revTPSS run on InGaPSb (R3m) finished: density of states within about 0.2 eV of the Fermi level = 0.131 states/eV per atom
DFT-LDA run on D023 Pd3Tl (remark: doubtful) finished: density of states within about 0.2 eV of the Fermi level = 0.355 states/eV per atom
DFT (PBE) run on D022 TiAl3 (I4/mmm), -2.4% uniaxial strain along [110] finished: density of states within about 0.2 eV of the Fermi level = 0.415 states/eV per atom, mean Fermi velocity = 4.803 10⁵ m/s, energy relative to the unstrained cell = 8.053 meV/atom, uniaxial stress, positive in tension = -6.798 GPa
DFT (r2SCAN) run on cubic Co-Pt compound CoPt (Pm-3m) finished: density of states within about 0.2 eV of the Fermi level = 0.772 states/eV per atom, spin polarisation near the Fermi level = -77.21 %, largest spin moment on one atom = 2.216 μB [experimental value: CoPt (CuAuI type, P4/mmm): ordered moment 1.6 μB (for Co, atomically ordered)]
PBE+D3(BJ) run on hexagonal S1 Se1 Ti1 (P6_3mc) (remark: doubtful) finished: density of states within about 0.2 eV of the Fermi level = 0.234 states/eV per atom
rev-vdW-DF2 run on Ti3Nb (I4/mmm) finished: density of states within about 0.2 eV of the Fermi level = 1.652 states/eV per atom, mean Fermi velocity = 2.282 10⁵ m/s, energy relative to the Pm-3m structure = -5.66 meV/atom
LAK run on δ-WN (P-6m2) finished: density of states within about 0.2 eV of the Fermi level = 0.519 states/eV per atom, mean Fermi velocity = 7.038 10⁵ m/s
DFT (PBEsol) run on 1T-VTe2 finished: density of states within about 0.2 eV of the Fermi level = 0.737 states/eV per atom, mean Fermi velocity = 3.164 10⁵ m/s, spin polarisation near the Fermi level = -0.53 %, largest spin moment on one atom = 0.556 μB